| compound | space group | theory | formation energy per atom [eV atom⁻¹] |
|---|---|---|---|
| ZrVSbO7 | P42/mmc | r²SCAN+rVV10 | -2.28 |
| LiInSe2 | P-4m2 | r2SCAN | -1.05 |
| Cr2Ga3Si | Cmmm | r2SCAN | -0.03 |
| Nb2Se5 | P21/m | r²SCAN+rVV10 | -0.85 |
| ZrWO5 | P-1 | r²SCAN+rVV10 | -2.94 |
| Hf3O4 | I-4m2 | r2SCAN | -2.82 |
| Ga2SiO5 | P321 | r2SCAN | -2.41 |
| VMo2Cr | F-43m | r2SCAN | 0.01 |
| TmFePt4 | F-43m | r2SCAN | -0.61 |
| Ga5Ge2Bi | Pm | r2SCAN | 0.11 |
| Ca2Fe2TaN5 | C2/m | r2SCAN | -0.93 |
| LaTh3Co2C4H2 | C2 | r2SCAN | -0.33 |